DFT results

DFT-HSE06 run on rhombohedral VCo2Si3 [R3m], substitutional Fe impurity at the Co site (Fe_Co) (next to 5 Si and 3 V), sublattice concentration 1/8 finished: density of states within about 0.4 eV of the Fermi level = 0.347 states/eV per atom
r2SCAN+SOC run on (111) AuCu3-type UIr3 surface, 9.2-Å-thick slab (remark: doubtful: it includes the strain energy of another functional's geometry) finished: surface energy = 2.24 J/m²